Simulation summary

With rev-vdW-DF2, we obtain for ordered ZrS₁.₅Se₀.₅ (P3m1) a me* of 0.67 m_e.
With DFT (PBEsol), we obtain for Nb₂W₂Mo₃ (R3m) (at 10 GPa) a volume of 15.8 Å³/atom.
With DFT (PBEsol), we obtain for H₄MnO₂Br₂ (C2/m) (+3% uniaxial strain along [010]) (remark: not the ground state; doubtful) a me* of 1.97 m_e.
With PET-OMAD-S (machine-learned potential), we obtain for Sn3GeSi2N8 (C2) a volume of 12.4 Å³/atom.
With EAM (force field), we obtain for FeCo₂Ni (P4/mmm) (+3.6% biaxial strain in the (001) plane) a strain energy Es of 4.174 meV atom⁻¹ and a direction-averaged in-plane stress σip (positive for tension) of 0.887 GPa.
Calculations on wurtzite AlN (-1.6% biaxial strain in the (0001) plane) with HSE06 hybrid DFT yield a computed band gap of 6.10 eV. Experiment gives unstrained AlN (2H, P63mc) a band gap of 6.2 eV (direct).
Calculations on HTiS₂ (Cmcm) with r2SCAN meta-GGA yield a computed band gap of 0.00 eV.
With r2SCAN meta-GGA, we obtain for Mg₂Cr₂Zr₂O₉ (P3̄c1) a computed band gap on the k-point mesh, which may exceed the true gap (0 if below 0.1 eV) of 3.01 eV.
With mBJ, we obtain for CaZn₃Te₄ (Amm2) (remark: doubtful) a hole effective mass (harmonic mean over directions) of 0.618 m_e.
With CHGNet 0.3.0 (machine-learned potential), we obtain for ZrBeSi (P6₃/mmc) (+0.75% biaxial strain in the (10-10) plane) a lowest zone-center optical phonon frequency (negative if imaginary) of 73.24 cm^-1.
With DFT (PBE), we obtain for ordered InAs₀.₅Sb₀.₅ (P3m1) (+3% biaxial strain in the (0001) plane) (remark: without LO-TO splitting) a highest-frequency Γ mode without LO–TO splitting of 183 cm^-1.
With r2SCAN meta-GGA, we obtain for Sr₃TiFeO₆ (R3̄c) a max. atomic spin moment ms of 3.630 μB.
With DFT (PBEsol), we obtain for calcite (CaCO₃) a calculated density of 2.734 g/cm^3, an average nearest-neighbour interatomic distance of 1.503 Å, a lattice parameter a of 4.995 Å, a unit-cell parameter c of 16.88 Å and an average distance from the Ca site to its 6 nearest neighbors of 2.347 Å. Experimentally, it has a density of 2.71 g/cm³ (calcite, at STP) and a = 4.99, c = 17.1 Å (calcite).
With r2SCAN meta-GGA, we obtain for ordered Ge₀.₇₅Si₀.₂₅O₂ (P2) a lattice parameter a of 4.256 Å, a b of 5.260 Å, a unit-cell parameter c of 4.706 Å, a calculated density of 5.896 g/cm^3, an average nearest-neighbour interatomic distance of 1.821 Å and a cell angle beta (conventional cell) of 90.62 °.
Calculations on Mn3B3C (P63/mmc) with DFT (PBE) yield a computed band gap on the k-point mesh, which may exceed the true gap (0 if below 0.1 eV) of 0.00 eV.
Calculations on W4Se7Te (P3m1) (+3% biaxial strain in the (0001) plane, other dimensions held) with PBE+D3(BJ) yield a computed minimum vertical band gap of 0.818 eV.
Calculations on PbTi₂SnO₆ (P4/mmm) with DFT (PBE) yield a lattice parameter a of 3.956 Å, a unit-cell parameter c of 7.911 Å, a calculated density of 6.944 g/cm^3 and an average nearest-neighbour interatomic distance of 2.138 Å.
Calculations on Ba₂ZnTeO₆ (Fm3̄m) with DFT (PBEsol) yield a volume of 13.5 Å³/atom.
Calculations on A-site-ordered perovskite CaCu₃Ti₄O₁₂ with DFT (PBEsol) yield a max. atomic spin moment ms of 0.510 μB. Experiment gives it an ordered moment of 1 μB (perovskite-like, powder, for Cu, neutron diffraction).
Calculations on Hf₂ZrNb₂N₅ (I4mm) (-0.8% biaxial strain in the (100) plane) with DFT (PBE) yield a computed band gap of 0.00 eV.
With DFT-LDA, we obtain for Ni4SiGe3 (P21/m) a lattice parameter a of 5.246 Å, a b of 3.371 Å, a unit-cell parameter c of 11.30 Å, a calculated density of 7.992 g/cm^3, an average nearest-neighbour interatomic distance of 2.289 Å and a cell angle beta (conventional cell) of 90.14 °.
Calculations on Sc2GaAlO6 (R3) with SCAN (remark: doubtful) yield a hole effective mass (harmonic mean over directions) of 1.095 m_e.
With vdW-DF-C09, we obtain for CoRh₃ (Cmmm) a magnetic moment per atom of 0.54 μ_B/atom.
Calculations on InCu7O4 (C2/m) (+1% uniaxial strain along [001], other dimensions held) with DFT-LDA yield a hole effective mass (harmonic mean over directions) of 1.516 m_e.